Calculated properties

Within SevenNet-l3i5+D3(BJ) (machine-learned potential), a neutral vacancy on the oxygen sublattice (VO) (site 1 of 5) in monoclinic ordered Mg0.2Zn0.8O (space group No. 8) (30-atom supercell, referenced to the pure elements) is found to have a formation energy of 4.05 eV.
Within DFT-PBE, germanium incorporated on the silicon sublattice (GeSi) (site 4 of 4) in orthorhombic TiNbSi4 (space group No. 38) (doped with 25% germanium) is found to have a density of states within about 0.4 eV of the Fermi level of 0.418 states/eV per atom.
The (110) surface of FeCo2Pt3 (space group P4/mmm) (5.6 Å film) was studied in DFT-PBEsol, where its magnetic moment equals 1.42 μB per atom.
the (0001) alpha-gallium sesquioxide surface (space group No. 167) (6.7 Å thick) was studied in AM05, where its electron affinity equals 3.95 eV. In experiments on Ga2O3 (C2/m), the electron affinity is 4 eV (approximate).
trigonal Y3C2I (space group No. 164) was studied in MACE-MPA-0 (machine-learned potential), where its lowest optical phonon at the zone centre (negative if imaginary) equals 39.66 cm⁻¹.
The (100) surface of Co2ZrSi2 (space group I4/mmm) (7.4 Å film) was studied in PW91, where its work function equals 4.53 eV.
Within PBE+D3(BJ), orthorhombic AlInBPAs2 (space group No. 20) is found to have an electron effective mass of 0.13 electron masses.
Within HSE06@PBE, the (0001) facet of low quartz (silicon(IV) oxide) (10.9 Å thick) is found to have a calculated band gap of 5.77 eV. In experiments on bulk SiO2 (hexagonal, P3121), the band gap is 8.9 eV (direct).